Relaxed structures from a DFT study of interstitial H near the interface of amorphous HfO2 on amorphous Al2O3

They can include metastable forms and reference structures, such as a clean host or a free molecule. Learned potentials proposed many of the starting structures, and made any amorphous part.

A periodic cell (Al52HHf40O158, net moment 1 μB), relaxed in r2SCAN:
251
Lattice="11 0 0 0 11 0 0 0 23.3476" pbc="T T T"
Al 7.782 5.739 0.001
Al 3.312 7.173 0.027
O 0.76 4.521 0.153
Hf 0.051 6.559 0.261
Hf 1.2 9.508 0.343
Hf 4.705 2.293 0.439
O 2.425 0.173 0.537
O 9.675 3.082 0.512
O 3.76 5.466 0.535
O 7.119 7.266 0.637
Hf 8.174 1.841 0.809
Hf 4.519 10.002 0.994
Hf 8.07 8.953 1.107
O 1.75 7.614 1.171
O 10.049 8.225 1.169
O 4.426 7.84 1.336
O 8.601 10.98 1.476
O 7.478 4.978 1.602
O 0.992 1.943 1.676
O 6.313 9.83 1.839
O 5.065 3.761 1.942
Hf 5.357 5.825 1.855
O 4.406 1.147 2.007
O 10.181 5.629 2.02
Hf 0.068 3.766 2.157
O 0.882 9.865 2.353
O 7.044 1.76 2.587
O 3.436 9.94 2.678
Hf 2.341 0.73 2.761
O 1.645 4.421 3.036
Hf 2.889 8.001 3.081
Hf 10.659 8.354 3.169
O 8.441 9.036 3.188
Hf 8.437 5.248 3.347
O 3.902 6.287 3.323
Hf 7.372 10.91 3.399
O 9.541 3.462 3.542
O 6.598 6.456 3.509
Hf 5.282 2.636 3.648
O 1.17 7.182 3.702
O 3.46 1.853 4.12
O 9.425 6.951 4.188
O 7.078 3.95 4.347
O 1.241 0.862 4.439
O 8.977 0.561 4.475
O 4.495 4.24 4.584
Hf 2.584 5.16 4.603
Hf 7.472 7.918 4.741
O 6.413 9.746 4.805
O 3.203 8.481 4.983
O 10.766 9.163 4.996
O 6.451 1.52 5.082
Hf 8.388 2.495 5.077
Hf 10.761 0.119 5.5
O 1.863 3.52 5.554
Hf 5.704 5.548 5.619
O 7.748 6.011 5.75
O 5.753 7.568 5.862
O 4.155 0.231 6.013
Hf 4.622 9.261 6.047
Hf 2.63 1.643 6.093
O 10.033 5.053 6.112
O 1.316 6.058 6.06
Hf 10.507 7.16 6.107
O 10.258 2.069 6.227
O 8.617 8.513 6.257
O 3.807 5.814 6.505
O 1.411 0.037 6.829
O 4.326 2.792 6.898
O 8.07 3.177 6.922
Hf 0.619 4.13 7.029
Hf 5.632 1.203 7.131
O 7.711 0.812 7.37
O 0.881 8.209 7.351
O 9.89 10.591 7.436
O 6.265 5.029 7.516
Hf 8.386 5.086 7.482
Hf 7.91 9.813 7.53
Hf 2.546 6.956 7.67
O 5.856 10.117 7.681
O 1.628 2.468 7.822
O 9.629 6.779 7.915
O 3.679 8.706 7.86
Hf 9.36 1.748 8.133
O 10.043 3.824 8.447
O 1.483 5.349 8.422
Hf 0.662 9.974 8.363
Hf 4.819 4.032 8.525
O 3.807 0.779 8.581
O 5.925 2.323 8.831
O 8.232 8.945 9.221
O 0.03 0.915 9.348
O 4.092 5.943 9.284
Hf 4.291 9.973 9.431
Hf 2.219 1.689 9.6
O 3.203 3.551 9.688
O 8.183 5.461 9.653
Hf 9.5 7.384 9.85
O 2.12 10.358 9.77
O 10.965 8.751 9.936
O 8.705 2.268 9.973
O 2.202 7.344 9.958
O 5.765 8.518 10.035
Hf 2.189 5.257 10.309
O 5.907 0.014 10.354
O 0.843 3.743 10.549
Hf 9.697 3.975 10.528
O 5.78 4.061 10.52
Hf 5.728 1.969 10.845
Hf 4.527 7.181 10.857
Al 7.032 5.142 11.019
O 10.554 6.01 10.967
Hf 7.338 9.686 10.991
O 3.829 1.55 11.209
Hf 10.117 0.727 11.253
O 3.631 8.994 11.259
Hf 1.536 8.917 11.376
O 8.471 7.923 11.501
O 1.342 1.408 11.564
O 8.131 0.397 11.867
O 6.263 6.506 11.855
O 10.184 2.637 12.036
O 8.289 4.438 12.02
O 3.237 5.964 12.01
O 10.95 10.097 12.14
Al 0.901 3.099 12.212
Al 2.801 1.197 12.666
Al 10.765 6.244 12.734
O 6.409 2.221 12.789
O 1.123 7.426 12.815
Al 7.501 7.371 12.928
O 6.861 9.123 12.948
O 0.638 4.723 13.072
O 2.123 10.445 13.205
Al 8.119 1.386 13.38
O 2.273 2.88 13.355
H 6.443 3.742 13.362
O 9.092 6.329 13.528
O 4.265 0.6 13.61
Al 2.754 6.605 13.624
O 9.808 0.738 13.718
Al 8.395 4.6 13.921
Al 0.332 10.693 13.88
O 6.595 4.528 13.952
O 3.544 8.191 13.991
Al 5.583 1.53 14.223
Al 3.576 10.007 14.248
O 8.677 2.868 14.27
O 4.378 5.87 14.485
O 7.006 0.51 14.554
Al 6.843 9.735 14.619
Al 1.53 4.074 14.659
O 6.765 7.276 14.68
O 0.868 1.209 14.899
Al 10.233 2.126 14.929
Al 4.912 7.54 15.008
O 1.946 5.829 15.058
Al 5.327 4.605 15.187
O 10.829 9.645 15.217
O 5.196 9.491 15.273
O 5.173 2.789 15.42
O 10.854 3.813 15.356
O 8.219 9.179 15.589
O 8.426 5.224 15.781
O 3.092 10.82 15.766
Al 8.207 7.298 15.864
Al 2.206 1.352 16.033
O 2.416 3.207 15.984
O 9.984 7.084 16.193
O 9.643 1.22 16.328
Al 9.321 10.414 16.338
Al 10.248 5.189 16.426
Al 0.058 8.456 16.5
O 4.32 7.353 16.671
Al 2.268 6.255 16.801
O 5.847 4.896 16.895
Al 4.347 10.3 17.002
O 1.63 7.924 17.144
Al 5.503 2.391 17.185
Al 7.644 4.666 17.317
O 5.307 0.718 17.356
O 7.246 2.851 17.354
O 0.722 5.512 17.355
O 7.36 7.178 17.466
Al 8.509 1.652 17.568
O 10.339 9.692 17.631
O 8.012 10.973 17.6
O 2.495 1.557 17.744
Al 2.536 3.396 17.78
Al 5.619 7.625 17.809
O 9.58 4.38 17.924
O 3.199 5.181 17.888
O 5.522 9.338 18.031
O 2.955 10.075 18.195
O 4.41 3.172 18.429
Al 4.907 4.989 18.47
Al 2.118 8.658 18.684
Al 6.867 10.262 18.692
O 1.166 3.55 18.948
Al 0.154 5.058 19.031
O 9.134 2.056 19.136
O 7.616 5.135 19.06
Al 2.69 0.513 19.248
O 5.326 6.595 19.178
Al 10.692 10.378 19.232
Al 8.013 6.982 19.261
O 0.857 0.638 19.545
O 9.736 6.878 19.499
O 7.658 8.871 19.501
Al 8.817 3.848 19.583
O 0.68 8.99 19.675
O 3.065 7.927 19.945
O 1.124 6.261 19.965
O 6.71 0.441 20.089
Al 0.999 2.31 20.197
O 2.751 1.999 20.289
O 5.358 4.451 20.281
Al 3.979 3.218 20.397
O 9.454 10.783 20.396
Al 8.271 1.287 20.535
O 10.265 4.239 20.544
Al 0.007 7.56 20.462
O 3.787 10.655 20.536
Al 2.695 6.321 20.787
O 7.838 3.053 20.859
Al 5.733 6.108 20.992
O 7.278 6.992 20.998
O 2.987 4.543 21.127
Al 3.988 8.9 21.143
Al 7.262 8.73 21.213
Al 5.293 0.317 21.258
O 5.075 2.252 21.423
O 5.674 9.386 21.532
Al 6.391 3.506 21.651
O 4.331 6.981 21.723
O 0.485 2.425 21.91
Al 9.546 10.633 22.145
O 0.066 8.094 22.175
O 8.481 1.019 22.31
Al 10.38 3.883 22.355
O 6.401 5.116 22.421
O 1.944 6.362 22.432
O 8.391 9.316 22.45
O 9.446 5.551 22.73
O 3.123 8.98 22.781
Al 2.512 4.578 22.906
O 0.085 10.964 22.891
O 5.186 0.396 23.04
O 2.837 2.812 23.233
Al 1.357 1.565 23.284
O 6.632 2.738 23.298

A periodic cell (Al52HHf40O158, charge -1), relaxed in r2SCAN:
251
Lattice="11 0 0 0 11 0 0 0 23.3476" pbc="T T T"
Al 7.775 5.754 0.034
Al 3.3 7.183 0.056
O 0.75 4.538 0.169
Hf 0.035 6.572 0.302
Hf 1.184 9.52 0.333
O 2.412 0.185 0.527
Hf 4.7 2.314 0.453
O 9.67 3.098 0.524
O 3.752 5.474 0.552
O 7.078 7.27 0.665
Hf 8.168 1.85 0.82
Hf 4.486 10.017 1.004
Hf 8.022 8.975 1.1
O 1.719 7.633 1.213
O 9.983 8.211 1.183
O 4.404 7.844 1.367
O 8.589 10.989 1.466
O 7.472 4.995 1.633
O 0.982 1.96 1.676
O 6.285 9.859 1.821
Hf 5.36 5.843 1.873
O 4.38 1.137 2.003
O 5.056 3.763 1.963
O 10.166 5.622 2.04
Hf 0.04 3.77 2.167
O 0.805 9.938 2.321
O 7.006 1.757 2.573
O 3.368 9.924 2.676
Hf 2.308 0.728 2.753
O 1.633 4.454 3.024
Hf 2.849 7.993 3.137
Hf 10.582 8.48 3.166
O 8.397 9.075 3.193
O 3.867 6.279 3.349
Hf 8.434 5.276 3.393
Hf 7.319 10.918 3.426
O 9.519 3.458 3.539
O 6.562 6.456 3.523
Hf 5.285 2.602 3.654
O 1.067 7.298 3.764
O 3.464 1.809 4.117
O 9.399 7.013 4.173
O 1.216 0.842 4.43
O 7.066 3.947 4.363
O 8.959 0.562 4.464
O 4.517 4.216 4.583
Hf 2.631 5.053 4.594
O 6.261 9.711 4.695
Hf 7.451 7.96 4.772
O 3.211 8.461 5.029
O 10.698 9.192 5.036
O 6.456 1.484 5.077
Hf 8.383 2.489 5.087
Hf 10.727 0.142 5.527
O 1.845 3.438 5.493
Hf 5.762 5.529 5.592
O 7.785 6.022 5.681
O 5.725 7.523 5.881
O 10.111 5.03 6.009
O 1.439 6.022 6.034
Hf 10.683 7.133 5.989
O 4.157 0.205 6.091
Hf 2.621 1.581 6.071
Hf 4.643 9.243 6.09
O 10.249 2.058 6.244
O 8.455 8.688 6.274
O 3.881 5.589 6.674
O 1.413 0.004 6.809
O 4.288 2.749 6.825
O 8.105 3.196 6.902
Hf 0.639 4.052 6.986
Hf 5.614 1.204 7.226
O 0.981 8.211 7.289
Hf 8.466 5.114 7.42
O 7.674 0.843 7.461
O 6.338 5.02 7.48
O 9.906 10.61 7.461
Hf 2.56 6.926 7.728
Hf 7.967 9.833 7.744
O 5.881 10.106 7.737
O 1.664 2.413 7.796
O 9.76 6.827 7.755
O 3.708 8.665 7.918
Hf 9.328 1.75 8.202
Hf 4.685 4.164 8.296
Hf 0.657 9.943 8.347
O 10.113 3.768 8.389
O 1.534 5.229 8.378
O 3.918 0.804 8.723
O 5.875 2.541 8.789
O 7.958 8.466 9.118
O 4.054 5.978 9.285
O 0.023 0.954 9.383
O 8.397 5.469 9.477
Hf 4.288 9.941 9.499
O 3.249 3.511 9.638
Hf 2.124 1.687 9.658
Hf 9.438 7.269 9.775
O 10.908 8.72 9.842
O 2.106 10.334 9.76
O 8.52 2.43 9.887
O 1.982 7.219 9.857
O 8.742 10.67 10.039
O 5.729 8.49 10.099
Hf 2.174 5.179 10.297
Hf 9.611 4.061 10.379
O 5.882 0.023 10.517
O 0.864 3.651 10.542
Hf 5.434 2.057 10.702
O 5.503 4.126 10.856
Hf 4.635 7.039 10.91
Hf 7.31 9.546 10.891
O 10.55 5.947 10.982
O 3.611 1.524 11.228
O 3.556 8.801 11.188
Hf 10.148 0.553 11.339
Hf 1.471 8.741 11.267
O 8.534 7.897 11.507
O 1.214 1.35 11.633
O 10.043 2.644 11.904
H 8.308 0.853 12.008
O 8.182 4.225 12.03
O 3.211 5.951 11.988
Al 6.48 4.723 12.13
O 6.26 6.511 12.056
Al 0.779 3.047 12.23
O 0.005 9.929 12.167
O 6.433 2.262 12.553
Al 8.31 2.417 12.6
Al 2.745 1.189 12.746
Al 10.757 6.189 12.732
O 1.125 7.354 12.809
O 7.022 9.211 12.947
Al 7.588 7.42 12.965
O 0.561 4.655 13.104
O 2.173 10.506 13.315
O 2.168 2.843 13.389
O 10.134 0.831 13.527
O 9.095 6.277 13.52
O 4.333 0.674 13.576
Al 2.765 6.623 13.623
O 6.619 4.609 13.929
Al 0.435 10.673 13.927
O 3.563 8.212 13.973
Al 5.755 1.585 14.097
Al 8.387 4.682 14.131
O 8.775 2.962 14.228
Al 3.679 10.066 14.261
O 4.404 5.875 14.448
Al 6.886 9.861 14.614
O 6.98 0.567 14.705
Al 1.514 4.062 14.687
O 6.822 7.297 14.702
Al 10.253 2.073 14.897
Al 4.945 7.561 14.979
O 0.891 1.163 15.093
O 1.964 5.828 15.052
Al 5.368 4.602 15.159
O 5.239 9.46 15.241
O 10.815 9.631 15.214
O 5.248 2.786 15.403
O 10.875 3.794 15.439
O 8.212 9.215 15.635
O 3.232 10.907 15.789
O 8.454 5.228 15.871
Al 8.199 7.391 15.926
O 2.478 3.237 16
Al 2.277 1.387 16.08
O 9.974 7.103 16.226
O 9.583 1.225 16.278
Al 9.302 10.439 16.364
Al 10.288 5.2 16.478
Al 0.06 8.476 16.511
O 4.288 7.323 16.639
Al 2.336 6.295 16.791
O 5.851 4.939 16.891
Al 4.364 10.343 17.053
Al 5.541 2.364 17.169
O 1.639 7.952 17.151
O 7.262 2.894 17.38
Al 7.615 4.713 17.365
O 0.776 5.55 17.37
O 7.338 7.193 17.492
O 5.397 0.694 17.569
Al 8.515 1.679 17.563
O 10.357 9.723 17.639
O 8.042 0.001 17.667
O 2.576 1.591 17.784
Al 2.584 3.43 17.789
Al 5.583 7.611 17.794
O 3.217 5.205 17.923
O 9.647 4.446 18.006
O 5.483 9.314 18.016
O 2.941 10.105 18.207
O 4.453 3.187 18.424
Al 4.923 4.991 18.479
Al 2.107 8.686 18.697
Al 6.764 10.364 18.657
O 1.211 3.563 18.962
Al 0.205 5.052 19.035
O 9.142 2.094 19.137
O 7.625 5.173 19.093
O 5.315 6.604 19.184
Al 10.688 10.408 19.24
Al 2.697 0.537 19.273
Al 7.976 7.059 19.285
O 0.859 0.674 19.541
O 7.567 8.942 19.489
Al 8.84 3.887 19.607
O 9.682 7.017 19.563
O 0.688 9.032 19.706
O 1.094 6.295 19.993
O 3.056 7.945 19.956
O 6.698 0.472 20.137
Al 1.007 2.333 20.214
O 2.757 2.013 20.33
O 5.355 4.47 20.302
Al 3.979 3.241 20.418
O 9.457 10.811 20.411
Al 8.271 1.311 20.534
Al 10.993 7.609 20.496
O 10.292 4.265 20.57
O 3.782 10.668 20.552
Al 2.678 6.343 20.804
O 7.851 3.083 20.874
Al 5.724 6.133 21.006
O 7.241 7.049 21.011
O 2.974 4.565 21.141
Al 7.229 8.792 21.2
Al 3.976 8.912 21.163
Al 5.281 0.341 21.285
O 5.071 2.281 21.451
O 5.645 9.412 21.586
Al 6.398 3.527 21.664
O 4.315 6.997 21.738
O 0.483 2.443 21.923
O 0.08 8.135 22.217
Al 9.531 10.658 22.158
O 8.476 1.05 22.316
Al 10.379 3.903 22.372
O 6.407 5.139 22.43
O 8.369 9.341 22.45
O 1.933 6.382 22.457
O 9.436 5.574 22.751
O 3.107 8.986 22.8
Al 2.502 4.594 22.923
O 0.076 10.986 22.892
O 5.165 0.42 23.059
O 2.83 2.83 23.248
Al 1.351 1.58 23.287
O 6.631 2.761 23.311

A periodic cell (Al52HHf40O158, charge -1), relaxed in r2SCAN:
251
Lattice="11 0 0 0 11 0 0 0 23.3476" pbc="T T T"
Al 7.793 5.738 0.037
Al 3.33 7.192 0.072
O 0.776 4.54 0.175
Hf 0.06 6.576 0.3
Hf 1.209 9.539 0.364
O 2.427 0.198 0.527
Hf 4.733 2.308 0.452
O 9.688 3.093 0.531
O 3.781 5.484 0.564
O 7.129 7.28 0.633
Hf 8.185 1.845 0.81
Hf 4.531 10.029 1.023
Hf 8.067 8.975 1.13
O 1.746 7.643 1.214
O 10.039 8.231 1.184
O 4.442 7.85 1.384
O 8.632 10.99 1.444
O 7.485 4.999 1.643
O 1.016 1.98 1.684
O 6.327 9.862 1.848
Hf 5.378 5.848 1.912
O 4.404 1.134 1.993
O 5.079 3.766 1.963
O 10.189 5.639 2.043
Hf 0.069 3.785 2.201
O 0.834 9.945 2.341
O 7.02 1.747 2.547
O 3.389 9.943 2.665
Hf 2.35 0.755 2.769
O 1.646 4.463 3.069
Hf 2.903 8.007 3.15
Hf 10.642 8.439 3.181
O 8.453 9.082 3.212
Hf 8.448 5.277 3.414
O 3.903 6.283 3.367
O 6.607 6.479 3.538
Hf 7.381 10.936 3.453
O 9.558 3.475 3.581
Hf 5.337 2.636 3.665
O 1.146 7.278 3.781
O 3.527 1.83 4.131
O 9.437 7.003 4.199
O 1.272 0.902 4.441
O 7.103 3.942 4.376
O 9.026 0.606 4.47
O 4.544 4.228 4.619
Hf 2.644 5.1 4.652
Hf 7.505 7.97 4.82
O 6.358 9.742 4.753
O 3.278 8.536 5.011
O 10.761 9.208 5.018
O 6.508 1.5 5.068
Hf 8.417 2.507 5.168
Hf 10.79 0.155 5.515
O 1.892 3.468 5.544
Hf 5.75 5.549 5.664
O 7.789 6.024 5.727
O 5.779 7.559 5.905
O 10.092 5.03 6.048
Hf 10.649 7.147 6.05
O 4.249 0.244 6.091
Hf 2.704 1.626 6.105
O 1.392 6.003 6.087
Hf 4.687 9.261 6.136
O 10.306 2.074 6.335
O 8.564 8.621 6.333
O 3.86 5.76 6.575
O 1.519 0.017 6.791
O 4.387 2.796 6.967
O 8.078 3.224 6.962
Hf 0.63 4.047 7.029
Hf 5.712 1.213 7.212
O 7.798 0.87 7.338
O 1.012 8.194 7.295
O 10.012 10.583 7.393
Hf 8.478 5.13 7.463
O 6.312 5.057 7.559
O 1.731 2.436 7.818
O 9.81 6.818 7.838
Hf 2.576 6.892 7.751
Hf 8.052 9.875 7.769
O 5.965 10.135 7.765
O 3.755 8.648 7.939
Hf 9.437 1.694 8.265
Hf 0.762 9.942 8.318
O 10.049 3.809 8.427
O 1.55 5.204 8.43
Hf 4.845 4.101 8.568
O 3.974 0.757 8.698
O 6.034 2.428 8.874
O 8.02 8.551 9.195
O 0.19 0.838 9.259
O 4.043 5.958 9.312
O 8.39 5.536 9.519
Hf 2.274 1.591 9.601
Hf 4.373 9.894 9.551
O 8.735 10.864 9.695
O 3.201 3.488 9.789
Hf 9.475 7.362 9.82
O 2.197 10.27 9.779
O 1.925 7.22 9.919
O 10.911 8.85 9.909
O 5.809 8.482 10.176
O 9.261 2.288 10.25
Hf 2.109 5.186 10.371
Hf 9.569 4.236 10.489
O 5.911 10.975 10.561
O 0.657 3.755 10.689
O 5.658 4.131 10.665
Hf 5.554 1.988 10.791
Hf 4.716 7.015 10.919
Hf 7.466 9.701 10.977
O 10.544 6.06 11.051
Hf 10.179 0.631 11.194
O 3.716 1.326 11.246
O 3.598 8.741 11.207
H 7.381 1.889 11.295
Hf 1.527 8.784 11.288
O 1.292 1.391 11.492
O 8.56 7.972 11.58
O 3.227 5.944 12.014
O 6.281 6.397 12.048
O 8.278 4.298 12.091
Al 6.486 4.565 12.16
O 8.482 0.188 12.291
Al 0.789 3.007 12.289
O 10.977 10.069 12.266
Al 2.721 1.181 12.683
O 10.375 2.064 12.843
O 5.938 2.604 12.805
Al 10.749 6.254 12.804
O 1.133 7.413 12.87
Al 7.528 7.38 12.949
O 6.802 9.106 12.925
Al 7.697 1.673 12.977
O 0.549 4.686 13.104
O 2.217 10.374 13.15
O 2.204 2.854 13.364
O 9.091 6.304 13.581
Al 2.777 6.629 13.635
O 4.091 0.743 13.795
Al 0.584 10.466 13.902
Al 8.385 4.585 14.028
O 6.63 4.72 13.964
O 3.55 8.22 14.017
O 8.475 2.781 14.217
O 6.803 0.68 14.299
Al 5.392 1.755 14.256
Al 3.609 10.027 14.276
O 4.367 5.936 14.511
Al 6.809 9.911 14.493
Al 1.465 4.069 14.642
Al 10.148 2.205 14.693
O 6.768 7.322 14.74
O 0.732 1.053 14.831
O 1.926 5.808 15.043
Al 4.937 7.609 15.013
Al 5.404 4.729 15.187
O 5.199 9.582 15.247
O 10.795 9.582 15.185
O 10.743 3.817 15.321
O 5.099 2.97 15.499
O 8.16 9.307 15.525
O 8.427 5.179 15.838
O 2.937 10.69 15.798
Al 8.16 7.426 15.888
Al 2.089 1.27 16.016
O 2.25 3.128 15.971
O 9.509 1.218 16.084
O 9.917 7.126 16.237
Al 9.291 10.438 16.318
Al 10.193 5.188 16.443
Al 0.034 8.46 16.53
O 4.343 7.469 16.681
Al 2.21 6.246 16.775
O 5.863 5.002 16.932
Al 4.325 10.291 16.983
O 5.222 0.767 17.201
Al 5.467 2.431 17.185
O 1.61 7.922 17.153
O 0.677 5.525 17.342
O 7.214 2.878 17.366
Al 7.615 4.684 17.352
Al 8.511 1.695 17.476
O 7.375 7.263 17.505
O 8.024 0.014 17.597
O 10.349 9.765 17.606
O 2.452 1.52 17.726
Al 2.508 3.361 17.747
O 3.178 5.176 17.807
Al 5.627 7.679 17.833
O 9.593 4.371 17.955
O 5.556 9.404 18.048
O 2.976 10.065 18.234
O 4.374 3.194 18.425
Al 4.865 5.03 18.454
Al 2.123 8.653 18.695
Al 6.93 10.261 18.717
O 1.17 3.565 18.944
Al 0.149 5.072 19.042
O 9.142 2.051 19.07
O 7.639 5.169 19.078
O 5.287 6.628 19.183
Al 10.693 10.4 19.241
Al 2.688 0.516 19.26
Al 8.045 7.002 19.274
O 9.768 6.863 19.507
O 7.73 8.899 19.526
O 0.859 0.65 19.574
Al 8.832 3.847 19.574
O 0.66 8.989 19.652
O 1.144 6.262 19.977
O 3.046 7.95 19.989
O 6.712 0.459 20.072
Al 1.005 2.334 20.21
O 2.757 2.019 20.275
O 5.354 4.473 20.262
Al 3.979 3.241 20.399
O 9.458 10.804 20.402
Al 8.283 1.297 20.5
Al 0.025 7.562 20.482
O 10.273 4.224 20.559
O 3.78 10.677 20.564
O 7.826 3.045 20.806
Al 2.705 6.341 20.829
Al 5.741 6.122 20.989
O 7.275 7.017 20.978
O 2.994 4.561 21.149
Al 7.277 8.745 21.229
Al 3.993 8.919 21.17
Al 5.3 0.334 21.258
O 5.083 2.269 21.413
O 5.687 9.404 21.507
Al 6.405 3.515 21.637
O 4.346 6.995 21.742
O 0.511 2.447 21.927
O 0.077 8.097 22.186
Al 9.54 10.661 22.161
O 8.484 1.056 22.289
Al 10.4 3.901 22.384
O 6.442 5.125 22.396
O 1.962 6.386 22.468
O 8.394 9.337 22.463
O 9.458 5.56 22.75
O 3.151 8.992 22.816
Al 2.532 4.599 22.939
O 0.09 10.972 22.884
O 5.203 0.407 23.039
O 2.866 2.833 23.245
Al 1.381 1.597 23.298
O 6.651 2.759 23.284
